First-principles data

When the gas-phase dissociative electron attachment e⁻ + SiBrI3 → SiBrI2 + I⁻ is calculated with CCSD(T)//ωB97X-D3(BJ) (remark: not checked against measurements), the thermochemical threshold energy at 0 K is -0.15 eV.

When the gas-phase dissociative ionization e⁻ + Al(OiPr) → Al⁺ + OiPr + 2 e⁻ is calculated with r²SCAN-D4//ωB97X-D3(BJ) (remark: not checked against measurements), the thermochemical threshold energy at 0 K is 11.04 eV.

When the gas-phase electron-impact dissociative ionization e + RuBr<sub>2</sub>(CO)<sub>4</sub> → RuBr<sub>2</sub>(CO)<sub>3</sub>⁺ + CO + 2e is calculated with r²SCAN-D4//ωB97X-D3(BJ) (remark: not checked against measurements), the thermochemical threshold energy at 0 K is 10.14 eV.

When the SiH⁻ + Cl dissociation channel of electron attachment to an isolated SiHCl molecule is calculated with r²SCAN-D4//ωB97X-D3(BJ) (remark: not checked against measurements), the thermochemical threshold energy at 0 K is 2.94 eV.

We ran ωB97M-V//ωB97X-D3(BJ) on the gas-phase dissociative ionization e⁻ + SiI(NMe2)2 → Si(NMe2)2 + I⁺ + 2 e⁻ (remark: not checked against measurements) and found that its thermochemical threshold energy at 0 K is 11.65 eV.

We ran B2GP-PLYP-D3(BJ)//ωB97X-D3(BJ) on the gas-phase ion-pair formation e⁻ + AuCl(CO) → Au(CO)⁺ + Cl⁻ + e⁻ (remark: not checked against measurements) and found that its thermochemical threshold energy at 0 K is 8.69 eV.

We ran B2GP-PLYP-D3(BJ)//ωB97X-D3(BJ) on the gas-phase dissociative electron attachment e⁻ + WCp2H2 → WCp2H⁻ + H (remark: not checked against measurements) and found that its thermochemical threshold energy at 0 K is 2.38 eV.

We ran r²SCAN-D4//ωB97X-D3(BJ) on the gas-phase dissociative ionization e⁻ + AsCl2(NHMe) → AsCl2⁺ + NHMe + 2 e⁻ (remark: not checked against measurements) and found that its thermochemical threshold energy at 0 K is 11.23 eV.

We ran r²SCAN-D4//ωB97X-D3(BJ) on the gas-phase dissociative ionization e⁻ + InMe(CF3) → InMe + CF3⁺ + 2 e⁻ (remark: not checked against measurements) and found that its thermochemical threshold energy at 0 K is 10.31 eV.

We ran ωB97M-V//ωB97X-D3(BJ) on the gas-phase ion-pair formation e⁻ + ScCl3(SMe2) → ScCl2(SMe2)⁺ + Cl⁻ + e⁻ (remark: not checked against measurements) and found that its thermochemical threshold energy at 0 K is 7.76 eV.

When the gas-phase dissociative ionization e⁻ + GeCl3(NEtMe) → GeCl3 + NEtMe⁺ (rearranged) + 2 e⁻ is calculated with ωB97M-V//ωB97X-D3(BJ) (remark: not checked against measurements), the thermochemical threshold energy at 0 K is 8.22 eV.

When the ZrCl<sub>3</sub>⁻ + H dissociation channel of electron attachment to an isolated ZrHCl<sub>3</sub> molecule is calculated with ωB97M-V//ωB97X-D3(BJ) (remark: not checked against measurements; a ground state's spin is unsure), the thermochemical threshold energy at 0 K is 1.49 eV.